DFT-LDA gives Sc5SeS5(100) (No. 12) (film thickness 5.5 Å) (remark: doubtful: it includes the strain energy of another functional's geometry) a surface energy of 1.85 J/m2. MACE-MPA-0 (machine-learned potential) gives Au2ScSi(001) (No. 63) (film thickness 10.4 Å) a surface energy of 1.34 J/m2. DFT (r2SCAN) predicts that Ni_Co (site 2 of 2) in Co3RuSi8 (No. 69) (substituted fraction x = 1/6) has a substitution energy of -0.27 eV. PBEsol+DMFT predicts that Ta substituting for Mo in NbMoSi2C4 (P3m1) (1 in 4) has a largest lasting moment of a d shell in the paramagnet of 0.145 μB and a largest instantaneous moment of a d shell of 1.743 μB. DFT (PBEsol) predicts that Mo_Cr (13-fold site) in RhCr5 (No. 123) (substituted fraction x = 1/20) has a density of states within about 0.4 eV of the Fermi level of 1.079 states/eV per atom, a spin polarisation near the Fermi level of 5.50 %, a net spin moment of the cell of 2.988 μB and a largest spin moment on one atom of 0.510 μB. hybrid DFT (HSE06) predicts that the (001) surface of SrMgSn (Pnma) (4.4 Å film) has an ionization potential of 2.86 eV. r²SCAN+SOC gives TiLaSb2 (No. 129) a formation energy of -0.93 eV/atom. HSE06+D3(BJ) predicts that Ta_Hf (next to 6 Te) in ZrHf2SeTe5 (No. 156) (substituted fraction x = 1/8) has a density of states within about 0.4 eV of the Fermi level of 0.201 states/eV per atom. DFT (r2SCAN) gives Mo3Ta2(0001) (No. 166) (film thickness 18.5 Å) a surface energy of 3.66 J/m2. r²SCAN+rVV10 gives Ta_Pb in rock-salt PbSe (No. 225) (substituted fraction x = 1/16) (remark: doubtful) a substitution energy of 2.31 eV. DFT (PBEsol) gives the (100) surface of CoCu (P4/nmm) (5.4 Å film) a work function of 4.82 eV. hybrid DFT (HSE06) predicts that Br_Te (site 3 of 3) in Ag2BaGeSeTe3 (No. 1) (substituted fraction x = 1/12) (remark: doubtful) has a computed widest gap near the Fermi level of 0.448 eV.